compound & case & theory & remark & result \\
\hline
Pca2₁ HfO2 with Gd on 3.12% and Nb on 3.12% of the cation sites & unstressed, disorder represented by a single Hf30GdNbO64 quasirandom cell & r²SCAN+rVV10 & - & crystallographic density 10.339 g/cm³; effective polar phonon frequency 307 cm^-1 \\
an O vacancy holding one H in amorphous In-Ga-Zn oxide (In:Ga:Zn = 2:1:1) & - & HSE06 (relaxed in HSE06) & a learned potential made the glass; not checked against measurements & site-to-site variation (standard deviation) of the reaction energy per H, vacancy (q = 0) filled from H2 gas to give the filled vacancy (q = +1), Fermi level at CBM 0.32 eV; site-to-site variation (standard deviation) of the reaction energy per H, vacancy (q = +2) filled from H2 gas to give the filled vacancy (q = +1), Fermi level at CBM 0.38 eV \\
InGaZnO4 with an amorphous structure & O atom (bonded to 3 In and 1 Zn; 3.64 Å from the defect) at interstitial H (charge -1; as a hydroxyl; nearest metals Ga at 2.7 Å, In at 2.8 Å, In at 2.8 Å, Zn at 2.9 Å and In at 2.9 Å) & r2SCAN & such values missed their lab check; a learned potential made the glass; it may ionize in a larger cell; metals trap two of the electrons, and in HSE06 such forms are almost never as stable as charge +1 & NQCC C_Q for ¹⁷O 2.15 MHz; asymmetry parameter η of the electric field gradient tensor 0.56 \\
Σ73 (11 5 0)[001] symmetric tilt grain boundary in bcc W & - & r2SCAN & not checked against measurements & reversible work of separation into plain, relaxed crystal faces 5.06 J m⁻²; bulk work of separation W_sep for the same planes as the GB 8.11 J m⁻² \\
gaseous TaMe4 & name: tetramethyltantalum & PBE0-D3(BJ)//ωB97X-D3(BJ) & not checked against measurements & vertical detachment energy (VDE) of the anion 0.46 eV \\
amorphous HfO2 with 6.7 OH per nm² & reaction [C4H10O3P]H* + Hf(OtBu)4 → [C4H10O3P]Hf(OtBu)3* + tBuOH (Hf(OtBu)4 = tetrakis(tert-butoxo)hafnium) at a full inhibitor layer of butylphosphonic acid (bound by BuPO3H2 + OH* → PC4H10O3* + H2O; 3.3 per nm²), 1.19 nm² cell, gas at 10 Pa & transition-state theory on optB88-vdW//r²SCAN+rVV10 & not checked against measurements; one patch of a glass that a learned potential made; with estimated vibrations & log10(k_−1/s⁻¹) for the reverse step at 250 °C 10.9; Arrhenius activation energy for product desorption into the gas phase at 250 °C 0.39 eV; log10 of the rate coefficient for desorption of the gaseous product in s⁻¹ at 250 °C 12.0; log10 γ (γ = reaction probability per collision) at 250 °C -11.7 \\
NH2 on Ru(0001) & lateral cell area: 1.02 nm² & rev-vdW-DF2 & the surface itself rearranges; at best metastable in rev-vdW-DF2; lies above a mixture of thinner and denser layers in rev-vdW-DF2 & work function at a coverage of 14.7 per nm² 3.31 eV; adsorbate Bader charge, averaged over the adlayer, at 14.7 adsorbates/nm² -0.35 e \\
pristine rhodium (111) substrate & N atom (bonded to 2 C and Si, and to Rh of the surface) of intact adsorbed SiMe3(NMe2), θ = 1.01 nm⁻² & r²SCAN ΔSCF on r²SCAN+rVV10 geometries & not checked against measurements & N 1s core-electron binding energy shift (ΔCEBE) from N with 2 C and one Si as bonded neighbours in an isolated DMATMS molecule, adsorbate-free work function added 0.66 eV; N 1s BE shift (initial-state only, adsorbate-free surface WF added, vs. N bound to 2 C and Si in TMSDMA gas) 3.28 eV; final-state component of the N 1s CLS vs N bonded to 2 C and Si in Me3SiNMe2(g), with the adsorbate-free surface work function Φ added -2.62 eV \\
dissociation of adsorbed CH2CHC into CHCHC* and H* on Si-terminated Mo3Si(110) & - & harmonic transition-state theory on optB88-vdW//rev-vdW-DF2 & the same calculation in rev-vdW-DF2 missed its lab check on barriers & log10(k1/s⁻¹), forward step, T = 200 °C 4.9; log10(k1/s⁻¹), forward step, T = 300 °C 6.3; log10(k1/s⁻¹), forward step, T = 400 °C 7.3; log10 of the reverse rate constant in s⁻¹ at 300 °C, per site at unit coverages 7.3 \\
amorphous Al2O3 with 7.2 OH per nm², carrying the product of MoF6 → MoF5* + F* (with one of the surface's O pulled off it and onto the Mo in the product's settled form, so that the unit has no bond to the surface) & reaction MoOF5* + H2 → MoHOF4* + HF, 1.11 nm² cell & optB88-vdW//r²SCAN+rVV10 & not checked against measurements; one patch of a glass that a learned potential made; the precursor's own reaction is doubtful; the slab has a lower form & Ea from the adsorbed state 1.72 eV; apparent barrier (transition state vs. separated reactants) 1.60 eV; final-state energy with products adsorbed, relative to reactants at infinite separation 0.62 eV; reaction energy from the separated reactants to the separated products 1.19 eV; desorption energy E_des of the gas-phase product 0.58 eV \\
polar dissociation of an isolated TaI2 molecule to TaI⁺ and I⁻ by electron impact & - & r²SCAN-D4//ωB97X-D3(BJ) & not checked against measurements; a ground state's spin is unsure & thermodynamic threshold (T = 0 K) 7.89 eV \\
Si(001) with a nitrided SiO2 layer & Si dangling bond (backed by three Si, a model of the Pb1 centre) near the interface, 0.6 Å on the silicon side of interface no. 2 & HISS & one site in one model; shallow levels aren't counted & thermodynamically stable charge state with the Fermi level at the Si valence band maximum 0.00 e; most stable charge state for a Fermi level at the Si conduction-band edge -1 e \\